Calculated properties

| formula | space group | system | functional | remark | result |
|---|---|---|---|---|---|
| amorphous In-Ga oxide (In:Ga = 1:2) | - | In atom (bonded to 5 O; 3.95 Å from the defect) at an O vacancy (charge +2; the missing O was bonded to 2 In and 2 Ga; nearest metals In at 2.0 Å, Ga at 2.3 Å, Ga at 2.4 Å, In at 2.5 Å and In at 3.5 Å) | r²SCAN | such values missed their lab check, which had only other elements; a learned potential made the glass | ¹¹⁵In NQCC (C_Q) 255 MHz; quadrupolar asymmetry 0.38 |
| amorphous mixed oxide of indium, gallium and zinc in the atomic proportions 1:4:1 | - | O atom (neighbours Ga at 1.80 Å (which has 4 O), Ga at 2.03 Å (3 O), In at 2.11 Å (5 O); 3.17 Å from the defect) at an O vacancy (charge 0; the missing O was bonded to 1 In and 3 Ga; nearest metals Ga at 1.5 Å, Ga at 2.0 Å, Ga at 2.4 Å, In at 2.5 Å and Ga at 3.2 Å) | r2SCAN with half a core hole | such values missed their lab check; a learned potential made the glass | O K-edge absorption onset shift relative to the same atom without the defect -0.83 eV; shift in the center of gravity of the O K-edge absorption relative to the same atom without the defect -0.14 eV |
| tungsten | Pm-3n, cubic | diffusion of interstitial S, highest saddle point along the three-dimensional migration path, S with 5 W in its first coordination shell | r²SCAN | rough, from a coarse k-mesh | defect relaxation volume 16.9 Å³ |
| amorphous In-Ga oxide (In:Ga = 1:1) | - | O atom (bonded to 3 In and 1 Ga; 3.43 Å from the defect) at interstitial H (charge +1; as a hydroxyl; nearest metals In at 2.7 Å, In at 2.7 Å, In at 2.8 Å, Ga at 3.0 Å and Ga at 3.4 Å) | r²SCAN | not checked against measurements; a learned potential made the glass; without the cell's charged background, about 0.2 eV higher per unit of positive charge; with the core hole its sign may differ | initial-state contribution to the O 1s binding energy shift from the average over O atoms in the defect-free film 0.40 eV; O 1s binding energy shift without final-state effects, relative to the same atom in the absence of the defect 0.11 eV |
| thermal ALD of Mo on Mo(111) using CpMo(CO)2(NO) followed by HCOOH | - | doses: 10 Pa for 2 s then 100 Pa for 10 s, with 5 s purges | a mean-field microkinetic model on RPBE//rev-vdW-DF2 (worse than guessing on published processes) | this model missed its lab check; the precursor already loosens a ligand as it lands; the model has no sink for the precursor's carbon, so any that stays limits growth; saturation is unsure, as dense layers rebuild the surface | minimum temperature of the ALD window, scanned from 50 to 400 °C 400 °C |
| amorphous oxide of In and Ga in the atomic ratio 1:5 | - | O atom (neighbours Ga at 1.86 Å (which has 4 O), Ga at 1.92 Å (3 O), Ga at 1.98 Å (5 O); 2.4 Å from the defect) at an O vacancy (charge 0; the missing O was bonded to 1 In and 2 Ga; nearest metals In at 1.4 Å, Ga at 1.5 Å, Ga at 2.5 Å, In at 3.4 Å and Ga at 3.6 Å), 1 eV broadening, energies calibrated against the measured ZnO peak | LAK with a full core hole on r2SCAN geometries | not checked against measurements; a learned potential made the glass | maximum cross-section σ_max of the 1st of 3 O K-edge absorption peaks 1.14 Mb; O K-edge XANES peak height (absolute cross section, 2nd of 3 peaks) 1.02 Mb; O K-edge XAS peak height (absolute cross section, 3rd of 3 peaks) 0.60 Mb |
| Zr in place of one Ti atom 0.8 Å below the Si/Ti-terminated TiSi(210) surface | - | axes b < c < a | BEEF-vdW on rescaled rev-vdW-DF2 geometries | the same calculation in rev-vdW-DF2 missed its lab check on pure metals | E_sub (Zr replacing Ti, solid Zr and Ti as references) -0.16 eV; energy of segregation from the corresponding site 5.1 Å deep to this site (negative if favorable) -0.14 eV |
| Pca2₁ Hf₀.₅Zr₀.₅O₂ with 12.5% Ti on the cation sites | - | (111) film, -2% epitaxial strain, one Hf₁₄Zr₁₄Ti₄O₆₄ SQS supercell | LDA | not checked against measurements | lattice parameter a 5.123 Å; b-axis lattice constant 4.919 Å; cell length c 4.950 Å |
| m-HfO₂(-111) fluorinated to 18.3 F per nm² | - | ligand transfer F* + SnCl4 → Cl* + SnFCl3, which hands Cl to a top Hf atom (originally bonded to 5 F and 3 O), surface unit cell of 1.31 nm² | ωB97M-V//r2SCAN+rVV10 | not checked against measurements; the starting site has a lower form; the surface is metastable, as it has a lower form | binding energy of the reactant on the surface before reaction (negative if bound) -0.60 eV; energy of the separated products relative to the separated reactants 0.74 eV; final-state energy before desorption, relative to the separated reactants -0.51 eV; energy of the desorbed gaseous product relative to its adsorbed state 1.25 eV |
| monoclinic (P21/c) Hf0.5Zr0.5O2 with Na on 6.25% of the cation sites and compensating vacancies on 4.69% of the O sites | - | stress-free, one quasi-random Hf15Zr15Na2O61 cell | GGA-PBEsol | not checked against measurements | ε_∞ (mean) 4.90 |
| gallium arsenide | - | As_Ga–v_Ga complex, charge -2, spin 1/2, about Cs symmetry, nucleus: As with 3 Ga at 2.43 to 2.44 Å, 7.84 Å from the atom with the most spin | HSE | - | spin density integrated over the atom's Voronoi cell 0.016 electrons; PAW-sphere s spin population of the atom 0.004 electrons; local p-channel spin population (PAW-sphere projection) 0.006 electrons |
| m-HfO₂(010) between Pt(111) electrodes | - | O atom (bonded to 3 Hf at 2.02 to 2.22 Å; 2.6 Å from the defect's centre; 3.7 Å into the monoclinic HfO2(010) from the electrode's outer plane) at interstitial O (1.9 Å into the monoclinic HfO2(010) from the electrode's outer plane) in a stack | r2SCAN ΔSCF | atoms' shifts narrowly missed their lab check; one small model of the interface; the shift's zero is unsure by a few tenths of an eV | O 1s XPS chemical shift relative to the average binding energy 3–5.5 Å from the metal electrode in defect-free monoclinic HfO₂(010) -0.56 eV |
| ZnO:Be (8.33 cat%), layered hexagonal structure with the layers fixed flat | - | epitaxially strained to the (0001) plane of the wurtzite phase at -3% biaxial strain, single Zn₄₄Be₄O₄₈ SQS | r²SCAN | not checked against measurements | lattice parameter a 3.092 Å; cell length c 5.712 Å |
| (0001) face of beta-Si₃N₄ bearing 6.0 OH and 6.0 NH species per square nanometre | - | C atom (in C11H24N3Zr; bonded to 3 H and N; one of 6 alike) of reacted ZrCp(NMe2)3 (turned into C11H24N3Zr (with H from the slab, on O)), surface concentration Γ = 0.67 nm⁻² | r2SCAN ΔSCF on r2SCAN+rVV10 geometries | its lab check passed, but had no case like this; the surface is metastable, as it has a lower form; other products may be lower | C 1s core-level binding energy (CLBE, from the surface's pre-adsorption vacuum level, aligned to one measured peak) 290.63 eV |
| gaseous TeO2 | - | name: tellurium dioxide | binary-encounter-Bethe (BEB) theory on G0W0 levels//ωB97X-D3(BJ) | not checked against measurements | electron ionization (EI) cross-section peak energy 80 eV |
| O dangling bond (backed by three Hf) with Cl in place of the O near the interface of amorphous HfO2 on monolayer WS2 | - | 1.5 angstroms inside the HfO₂ (amorphous) from interface 2 | HSE06+D3(BJ) | one site in one model; shallow levels aren't counted | most stable charge state from VBM to CBM of ML WS₂ 0.00 e |